When In-doped, O-deficient tetragonal ZrO₂ (P42/nmc) with In on 6.25% of cation sites and compensating vacancies on 1.56% of O sites (clamped to the polar phase's (111) plane at 0% biaxial strain, in its own lowest orientation, one quasi-random Zr30In2O63 cell) is calculated with r²SCAN+rVV10, the mean Bader charge of In is 2.01 e, the mean Bader charge of Zr is 2.69 e and the mean Bader charge of O is -1.35 e.